At the DFT (LDA) level, the (100) facet of Cu2GeS2Te (No. 44) (5.9 Å film) (remark: doubtful: it includes the strain energy of another functional's geometry) shows a specific surface energy of 0.6 J/m2. According to r²SCAN+rVV10, the (001) facet of TiTa (No. 129) (12.9 Å film) (remark: doubtful: it includes the strain energy of another functional's geometry) has a specific surface energy of 1.8 J/m2.